DFT results

r²SCAN run on GaP (P6_3mc), (10-10) IDB*, repeat distance 30 Å (remark: not checked against measurements) finished: calculated reference band gap, defect-free bulk = 1.741 eV
HSE06-D3(BJ)//r²SCAN+rVV10 run on clean Ga-adatom GaN(0001)-(2×2) surface, neutral Ge atom on Ga's site, in-plane supercell area 1.05 nm² (remark: r2SCAN+rVV10 missed its lab check; the polar slab has an unscreened field) finished: segregation energy from the fifth atomic layer to an adatom's place (negative if favourable) = -2.14 eV, segregation energy from the fifth atomic layer to the top atomic layer (a site that bears an adatom) (negative if favourable) = -1.40 eV, segregation energy from the fifth atomic layer to the top atomic layer (a threefold site) (negative if favourable) = -0.92 eV, energy of segregation to atomic layer 3 from atomic layer 5 (negative values favor segregation) = -0.51 eV
r²SCAN run on TiSi2 (Cmcm), O_i defect, H2O/H2 atmosphere at 1 bar per gas, in the absence of compound formation (remark: not checked against measurements) finished: log₁₀ ceq (dissolved O atoms per host atom, T = 100 °C) = -24.5, log₁₀ ceq (dissolved O atoms per host atom, T = 400 °C) = -14.6, log₁₀ ceq (dissolved O atoms per host atom, T = 800 °C) = -9.9
ωB97X-D3(BJ) run on the gas-phase reaction WCl5 + Si(OCH3)(OSiH3)3 → W(CH3O)Cl4 + SiCl(OSiH3)3, second reactant: a molecular model of a methoxy group; surface modeled: silica finished: W-O distance (new bond, first product) = 1.79 Å, Mayer bond order (MBO) of the newly formed W–O bond in the first product = 1.30, Hirshfeld charge of W in the first product = 0.58 e, newly formed Si–Cl bond distance in product 2 = 2.06 Å, Mayer bond index for the Si-Cl bond formed in the second product = 1.12, Hirshfeld atomic charge of silicon at the reaction centre in the second product = 0.57 e
r²SCAN+rVV10 run on P21/c monoclinic phase of ZrO2 with Ge dopants occupying 6.25% of cation sites, epitaxial constraint: polar phase (001), biaxial strain +3%, orientation of lowest energy for this phase, 1 SQS, Zr30Ge2O64 finished: ρ = 5.700 g/cc, effective polar phonon wavenumber = 340 cm⁻¹
ωB97X-D3(BJ) run on gaseous ZrCl4(NMe3), name: tetrachloro(trimethylamine)zirconium finished: q_Hirshfeld(Zr) = 0.56 e, partial charge per Cl atom (Hirshfeld) = -0.19 e, Hirshfeld charge on the trimethylamine ligand = 0.21 e
LC-ωPBE-D3(BJ)/SMD//B3LYP-D4 run on the aqueous cleavage of the In-O bond of In(OH)2(H2O)-OIn(OH)2(H2O) (a cluster model of In2O3) by HBr, 3 further explicit waters, etchant at 1 mol/L, its parts already together, a path on which the metal first binds the new group (remark: this method missed its lab check; a structure keeps a stray imaginary mode; the metal has fewer neighbors than in many solids, so may react far more easily than its film; the metal may hold too few waters; ωB97M-V's barriers on metals are below measured ones; forms with a further bridge, which can be much lower, were left out) finished: ΔG‡(25 °C, largest rise from reactants or any earlier minimum) = 32.1 kJ mol⁻¹, common logarithm of the transition-state theory (TST) rate per bond per second with 1 molar pre-associated etchant at 25 °C = 7.2
HSE06 run on interstitial O in amorphous In-Ga oxide (In:Ga = 3:1), at a site where it rests at charge 0 as a peroxide ion, with O bonded to Ga at 2.04 Å, In at 2.14 Å, and O bonded to In at 2.16 Å, In at 2.32 Å, In at 2.40 Å (remark: a learned potential made the glass; not checked against measurements, and a related check on crystals missed; a single hole may be bound too weakly; one site in one model) finished: trap depth Ec − Et (-/0) = -0.07 eV, trap depth Ec − Et (2-/-) = 0.99 eV, trap level Et − Ev (-/0) = 2.36 eV, trap level Et − Ev (2-/-) = 1.30 eV
ωB97M-V//ωB97X-D3(BJ) run on bond cleavage in isolated Bi(NH2)3⁻ giving Bi(NH2)2⁻ + NH2 (remark: not checked against measurements; the ion is at best metastable; a dipole-bound anion wouldn't show in this basis) finished: D(0 K) = 1.30 eV
rev-vdW-DF2//r²SCAN+rVV10 run on fluorinated monoclinic HfO2(-111) surface at a F coverage of 18.3 nm⁻², reaction Hf* + pyridine(g) → Hf(py)* (py = pyridine) at a top Hf atom (originally bonded to already come out onto the surface, 6.3 Å from its site, and has 6 F), rebuilt surface geometry, in-plane cell area 1.31 nm² (remark: not checked against measurements; the surface has many rebuilt forms, and lower ones may exist; the surface is metastable, as it has a lower form) finished: ΔE of ligand uptake = -1.46 eV
ωB97M-V//ωB97X-D3(BJ) run on SiCl2⁺ + OH + 2e⁻ channel in electron ionization of gas-phase SiCl2(OH) (remark: not checked against measurements) finished: thermochemical threshold at 0 K = 13.02 eV
transition-state theory with Eckart tunneling on ωB97M-V//ωB97X-D3(BJ) run on gas-phase abstraction Ir(MeCp)(cod) + H → Ir(cyclo[C(CH2)CHCHCHCH])(cod) + H2, cod: 1,5-cyclooctadiene (remark: not checked against measurements) finished: log₁₀ reaction probability per collision (100 °C, high-pressure limit) = -6.5, log₁₀ reaction probability per collision (200 °C, high-pressure limit) = -5.8, log₁₀ reaction probability per collision (300 °C, high-pressure limit) = -5.2, log₁₀ reaction probability per collision (400 °C, high-pressure limit) = -4.8
transition-state theory on r²SCAN+rVV10 (no better than guessing on published processes) run on bare Cu(111) versus AlN(0001), with NH2 on three in four of the top Al atoms and NH3 on the rest, initial uptake of tetrakis(tert-butoxo)hafnium with no inhibitor, precursor gas at 10 Pa (remark: this method missed its lab check on sticking probabilities; first steps on ideal surfaces, not a film's selectivity; this approach missed its lab check on selectivity) finished: log10 of the Cu(111)/AlN uptake rate ratio at 150 °C = 11.4, log10 of the Cu(111)/AlN uptake rate ratio at 250 °C = 10.3
harmonic transition-state theory on rev-vdW-DF2 run on reaction TiBr* + H* → Ti* + HBr* on Si-terminated TiSi(210) (axes b < c < a) (remark: this method missed its lab check on barriers; no saddle, and the path may rise further) finished: log10 of the forward rate constant in site⁻¹ s⁻¹ at 200 °C and unit coverages = -11.6, log10 of the forward rate constant in site⁻¹ s⁻¹ at 300 °C and unit coverages = -7.1, log10 of the forward rate constant in site⁻¹ s⁻¹ at 400 °C and unit coverages = -3.9, log10 of the site-normalized backward rate constant in s⁻¹ at unit coverages, 300 °C = 12.4
LAK on r²SCAN geometries run on amorphous In-Ga-Zn oxide (In:Ga:Zn = 3:1:2), Zn atom (bonded to 4 O at 1.92 to 2.12 Å), defect-free, quenched sample 7 (remark: such values missed their lab check; a learned potential made the glass) finished: ⁶⁷Zn NQCC (C_Q) = -28.2 MHz
rev-vdW-DF2 run on subsurface interstitial O under the Rh(110) surface, 1.6 O atoms/nm², most stable site up to 2.15 Å deep finished: O height above the topmost atoms of the clean surface = -2.29 Å, nearest-neighbor O–Rh distance = 1.95 Å, partial charge on O from Bader analysis = -0.80 e
r²SCAN run on N on O's site in amorphous In-Ga-Zn oxide (In:Ga:Zn = 2:2:1), at an O site originally bonded to Ga at 1.84 Å, Zn at 2.02 Å, In at 2.09 Å, Fermi level at the conduction band minimum, against ½N2 and ½O2 (remark: a learned potential made the glass; not checked against measurements, and a related check on crystals missed; one site in one model) finished: ΔEf (charge +1) = 5.37 eV, ΔEf (charge -1) = 4.44 eV
PBEsol on r²SCAN geometries run on Mo2N (I4_1/amd), Ru impurity, chemical potentials bounded by the elemental phases or spontaneous vacancy formation, competing compounds not considered (remark: the same calculation in r2SCAN missed its lab check; the host's order may not be its lowest; the perfect host can distort, which makes this less sure; may not be converged with the cell's size; this route is in doubt) finished: equilibrium activation energy Q for diffusion via Mo vacancies in the Mo-rich limit, measured from its lowest-energy site = 2.66 eV, equilibrium activation energy for diffusion by the Mo vacancy mechanism, relative to its most stable site (N-rich limit) = 2.36 eV
ωB97M-V//ωB97X-D3(BJ) run on gaseous Mo(NtBu)Me⁻, triplet, anion of: (tert-butylimido)(methyl)molybdenum (remark: the singlet is spin-contaminated, so the true gap is probably about twice this) finished: E(singlet) − E(triplet) = 0.41 eV
PBEsol run on a single Pt adatom on two layers of pseudomorphic Pt on Ru(0001) (remark: not checked against measurements; the added element's arrangement is assumed) finished: hopping diffusion barrier E_hop along the lowest-barrier direction = 0.256 eV
HSE06 run on Hf/C co-substituted wurtzite Al0.75Sc0.25N (2.08% of cation sites Hf, 2.08% of anion sites C), relaxed lattice parameters and positions (zero stress), one Al35Sc12HfCN47 SQS, no configurational averaging (remark: the same calculation in r2SCAN+rVV10 missed its lab check) finished: thickness-mode electromechanical coupling coefficient kt² = 18.6 %
r²SCAN+rVV10 run on one In atom on free-standing pristine monolayer h-BN (remark: not checked against measurements) finished: barrier to cross the sheet from its landing position = 9.01 eV
PBE0-D3(BJ)//ωB97X-D3(BJ) run on MoH(CO)⁺ + CO + 2e⁻ channel in electron ionization of gas-phase MoH(CO)2 (remark: not checked against measurements) finished: thermochemical threshold at 0 K = 9.01 eV
r²SCAN with HSE06 band edges run on ordered Ga0.125Al0.875N (Cm), C_Ga defect, atomically ordered alloy (remark: a charge may not be stable; such peaks were too low in GaN; this method missed its lab check on levels) finished: Eem (radiative h⁺ capture, initial charge 0) = 2.41 eV